{"formula": "interstitial-type O defect near the boundary of non-crystalline HfO2 on non-crystalline Al2O3", "case": "inside the amorphous HfO2 film, 4.4 Å off interface 2, +2 state bonded to 1 hafnium and 2 oxygen, -2 state bonded to 3 hafnium", "xc": "HSE06 hybrid DFT", "remark": "one site in one model; a metastable level; the glass itself may hold the carrier; not converged with the cell's size; this method missed its lab check; includes rebonding", "vertical level above valence band of amorphous HfO2 (charge -1 to -2) [eV]": 2.24, "relaxation energy after the vertical transition (charge -1 to -2) [eV]": 1.61, "mass-weighted displacement ΔQ between the charge states (-1/-2) [amu^½ Å]": 5.1}
{"formula": "interstitial O near the interface of amorphous HfO2 on amorphous SiO2", "case": "1.0 Å into the amorphous HfO2 from interface 2, bonded to 2 Hf + 1 O at charge +2, bonded to 2 Hf + 1 Si at charge -2", "xc": "HSE06 hybrid DFT", "remark": "one site in one model; a metastable level; the glass itself may hold the carrier; the defect moves or rebonds away from this site; this method missed its lab check; includes rebonding", "vertical level above valence band of amorphous HfO2 (charge +1 to 0) [eV]": 3.09, "relaxation energy after the vertical transition (charge +1 to 0) [eV]": 2.57, "mass-weighted displacement ΔQ between the charge states (+1/0) [amu^½ Å]": 21.7}